Formula; Space group; Case; Functional; Remark; Result
GeSSeSn; -; free-standing 2D crystal; GGA-PBEsol; doubtful: the k-points may have missed a band edge, or a crossing of bands; CBM depth below vacuum 3.78 eV
dhcp Pd; P63/mmc; +3% biaxial strain in the (0001) plane, other dimensions held; GGA-PBE; -; lowest ω_opt(Γ) (< 0 if imaginary) 49.13 1/cm
NaCl-type thulium nitride; -; sheared by +3.6% between the [001] and [110] axes; GGA-PBE; -; net magnetic moment μ 0.95 μB/atom
Au2In; I4/mmm; -; r²SCAN; doubtful; Fermi-surface average of v_F 12.01 10⁵ m/s